First-principles data

DD-PBE0 on HSE06 geometries run on monoclinic HfO2 (P21/c), interstitial Mo, charge +2, spin 1, about Ci symmetry, nucleus: Mo with 6 O at 2.05 to 2.37 Å and 2 Hf at 2.56 Å, part of the defect and with the most spin (remark: not checked against measurements; the ground state is unsure) finished: quadrupole coupling eQVzz/h of ⁹⁵Mo = -12.6 MHz